At the LDA level, TaCo2Al intermetallic in P4/mmm shows an electronic density of states near the Fermi level (within about 0.2 eV) of 0.685 states/eV per atom, a ⟨v_F⟩ of 3.885 10⁵ m/s, a Hill-averaged shear modulus G_H of 101.9 GPa, a Young's modulus E in the Hill approximation of 266.8 GPa, an elastic stiffness constant C11 of 350.1 GPa and an elastic stiffness constant C12 of 165.0 GPa.
At the r2SCAN+rVV10 level, SrYPt2 intermetallic in Amm2 (using the CaYPt2 cell parameters) shows an electronic density of states near the Fermi level (within about 0.2 eV) of 0.442 states/eV per atom and a ⟨v_F⟩ of 5.156 10⁵ m/s.
According to r²SCAN, Sr2LaNi in P4mm (on the lattice of Ca2LaNi) has an electronic density of states near the Fermi level (within about 0.2 eV) of 0.876 states/eV per atom, a ⟨v_F⟩ of 2.664 10⁵ m/s, a ħω_p (directional average) of 2.639 eV, an in-plane Drude plasma frequency of 2.740 eV, an ω_p ∥ c of 2.423 eV and a directionally averaged resistivity–mean free path product of 20.65 10⁻¹⁶ Ω m².
At the r²SCAN level, HfTiNbN3 (hafnium titanium niobium nitride) in I4mm (under 3 GPa) shows an electronic density of states near the Fermi level (within about 0.2 eV) of 0.314 states/eV per atom.